First-principles data

HSE06 gives orthorhombic PdRuHf2P2 (space group No. 40) a density of 9.976 g/cc, a mean nearest-neighbour (NN) spacing of 2.532 Å, a lattice parameter a of 8.409 Å, a b lattice parameter of 8.392 Å and a c of 11.82 Å.
PBEsol predicts that monoclinic PdIr2CoGe4 (space group No. 6) has a density of 11.73 g/cc, a mean nearest-neighbour (NN) spacing of 2.418 Å, a lattice parameter a of 5.496 Å, a b lattice parameter of 3.484 Å, a c of 6.213 Å and an interaxial angle β in the conventional cell of 90.32 degrees.
r²SCAN gives tetragonal In2CaSb (space group No. 123) (under an applied pressure of 3 GPa) a density of 6.427 g/cc and a ΔV/V_0 of -6.819 %.
r²SCAN gives rhombohedral Co3RhNb2 (space group No. 166) a density of 9.780 g/cc, a mean nearest-neighbour (NN) spacing of 2.523 Å, a lattice parameter a of 4.754 Å, a c of 12.12 Å and an avg. NN distance at the Rh site (6 neighbors) of 2.441 Å.
PBEsol gives tetragonal Li2SrBaS2F2 (space group No. 99) a density of 3.882 g/cc, a mean nearest-neighbour (NN) spacing of 2.466 Å, a lattice parameter a of 4.045 Å, a c of 8.912 Å and an avg. NN distance at the Li site (4 neighbors) of 2.450 Å.
r²SCAN gives monoclinic Ni3Co7 (space group No. 12) a density of 9.168 g/cc, a mean nearest-neighbour (NN) spacing of 2.458 Å, a lattice parameter a of 12.59 Å, a b lattice parameter of 3.489 Å, a c of 4.944 Å and an interaxial angle β in the conventional cell of 101.0 degrees.
r²SCAN gives orthorhombic Be2Cd3Te5 (space group No. 44) a density of 5.560 g/cc, a mean nearest-neighbour (NN) spacing of 2.579 Å, a lattice parameter a of 4.326 Å, a b lattice parameter of 21.74 Å, a c of 6.309 Å and a first-shell ⟨d⟩ at the Te site of 2.496 Å.
PBEsol gives Mn2Pt2PdNi (space group P4mm) a density of 13.44 g/cc, a mean nearest-neighbour (NN) spacing of 2.624 Å, a lattice parameter a of 2.807 Å, a c of 10.44 Å and an avg. NN distance at the Mn site (12 neighbors) of 2.710 Å.
r²SCAN predicts that orthorhombic PdZn2PtLa4 (space group No. 25) has a density of 7.728 g/cc, a mean nearest-neighbour (NN) spacing of 2.958 Å, a lattice parameter a of 4.036 Å, a b lattice parameter of 4.596 Å, a c of 11.45 Å and an avg. NN distance at the Zn site (9 neighbors) of 3.085 Å.
r²SCAN gives Ti8Ir (space group I4/mmm) a density of 6.430 g/cc, a mean nearest-neighbour (NN) spacing of 2.727 Å, a lattice parameter a of 9.848 Å, a c of 3.063 Å and an avg. NN distance at the Ti site (8 neighbors) of 2.792 Å.
r²SCAN predicts that W5Cu (space group C2/m) has a density of 17.53 g/cc, a mean nearest-neighbour (NN) spacing of 2.643 Å, a lattice parameter a of 9.133 Å, a b lattice parameter of 2.643 Å, a c of 8.715 Å and an interaxial angle β in the conventional cell of 117.7 degrees.
r2SCAN+D3(BJ) predicts that triclinic C18H10F2N2S4 (space group No. 2) has a density of 1.745 g/cc, a mean nearest-neighbour (NN) spacing of 1.243 Å, a lattice parameter a of 4.264 Å, a b lattice parameter of 7.734 Å, a c of 12.61 Å and a first-shell ⟨d⟩ at the S site of 1.736 Å.
HSE06 predicts that rhombohedral Sn2CaBaO6 (space group No. 155) has a density of 6.353 g/cc, a mean nearest-neighbour (NN) spacing of 2.150 Å, a lattice parameter a of 5.740 Å, a c of 14.04 Å and an avg. NN distance at the Ca site (3 neighbors) of 2.409 Å.
PBEsol gives KIn3As2Se2 (space group P-4m2) a density of 4.543 g/cc, a mean nearest-neighbour (NN) spacing of 2.693 Å, a lattice parameter a of 4.281 Å, a c of 13.79 Å and an avg. NN distance at the K site (4 neighbors) of 3.162 Å.
PBEsol predicts that trigonal Pd2MoTi3 (space group No. 164) has a density of 8.261 g/cc, a mean nearest-neighbour (NN) spacing of 2.646 Å, a lattice parameter a of 4.420 Å, a c of 10.75 Å and a first-shell ⟨d⟩ at the Pd site of 2.853 Å.
r²SCAN predicts that orthorhombic Ru5IrTaTi (space group No. 25) has a density of 13.44 g/cc, a mean nearest-neighbour (NN) spacing of 2.704 Å, a lattice parameter a of 3.852 Å, a b lattice parameter of 3.866 Å, a c of 7.689 Å and an avg. NN distance at the Ru site (12 neighbors) of 2.725 Å.